r2SCAN predicts that hexagonal Co5 Y1 (space group P6/mmm) has a magnetic moment of 1.32 μB per atom. Measurements on it find a saturation moment per atom of 1.37 μB (CaCu5 type, 1.4 K).

r²SCAN+U+rVV10 gives orthorhombic Cl3 K1 Mn1 (space group Pnma) a maximum local magnetic moment of 4.47 μB, a saturation magnetisation μ_0M_s of 0.00 T and a lowest energy among non-FM spin configurations, referenced to FM of -34 meV per magnetic atom. Experimentally, Cl3 K1 Mn1 (Pnma) has an ordered moment of 4.6 μB (α, for Mn).